Simulation summary

Calculations on the (100) surface plane of ScAg₂ (I4/mmm) (3.6 Å slab) with PBE yield a work function Φ of 3.77 eV.

With PBE, we obtain for the (10-10) surface of Zr3Te2S (R32) (5.5 Å film) a work function Φ of 3.90 eV.